MoSi2 (I4/mmm), Sc on Mo's site by DFT (r2SCAN) -> Bader charge of Sc 1.33 e, magnetic moment of Sc 0 μB, relaxation volume 7.0 Å³, shortest Sc-Si distance 2.64 Å, shortest Sc-Mo distance 3.20 Å
cubic Sc2O3 (Ia-3), defect pair of F replacing O and F replacing O (FO–FO), defect charge of 0 by DFT (r2SCAN) -> Bader charge of Sc (one atom 3.0 Å from the defect's centre) 2.08 e, Bader charge of O (one atom 3.0 Å from the defect's centre) -1.38 e, Bader charge of Sc (one atom 3.1 Å from the defect's centre) 1.90 e, Bader charge of O (one atom 3.2 Å from the defect's centre) -1.39 e, Bader charge of Sc (one atom 3.7 Å from the defect's centre) 2.08 e, Bader charge of Sc (one atom 4.0 Å from the defect's centre) 1.46 e
wurtzite AlN (P63mc), defect pair of Sc replacing Al and Ge replacing Al (ScAl–GeAl), charge +1, atom: Sc with 4 N at 2.03 to 2.08 Å, part of the defect by DFT (r2SCAN) -> Bader charge of Sc (ground state) 1.86 e
scandium interstitial in methylated silica glass (SiCOH) with two methyls per three silicon atoms, q = +1, average of the lowest-energy sites of the cells by DFT (r2SCAN) (remark: the glass is a bond-switching model) -> Bader charge of Sc 2.08 e, net spin moment 0.0 μB